Calculated properties

PBEsol+DMFT at 600 K with a fixed double counting, paramagnetic predicts that Heusler Ni₂MnSb (double counting: fixed, kelvin: 600) has a DMFT-calculated electronic gap of the paramagnet of 0.0 eV, a DMFT long-time local moment along one axis in the paramagnetic state, maximum over sites of 3.6 μB and a largest DMFT instantaneous local moment m_inst along the spin quantisation axis of 3.73 μB.